Compound; Symmetry; Case; Method; Remark; Equilibrium Ea for Ni-vacancy-assisted diffusion from the ground-state site, Ni-rich [eV]; Equilibrium activation energy Q for diffusion via Ni vacancies in the Si-rich limit, measured from its lowest-energy site [eV]
Ni2Si; Pnma; dissolved Al, rich limits set by the pure elements or spontaneous vacancies, ignoring other compounds; PBEsol on r²SCAN geometries; the same calculation in r2SCAN missed its lab check; 5.00; 1.50